DFT results

Within LAK, substitutional N on the O site in a Mo(110)/monoclinic HfO₂(010)/Mo(110) stack with 5.6 excess O atoms per nm² (site coordinated to 2 Hf and 1 Mo, 1.7 Å from the electrode's surface plane at interface 1, 9.4×10¹³ cm⁻²) (remark: one site in one model; only its sign was checked against measurements) is found to have a change in n-type Schottky barrier height, ΔSBH_n (positive with rising EWF) of 0.04 eV.